Calculated properties

## KTl2LaBr6 (P21/c)
r2SCAN+rVV10 results
formation enthalpy: -1.7 eV per atom

## RuBr2F6 (P-1)
r2SCAN+rVV10 results
formation enthalpy: -1.5 eV per atom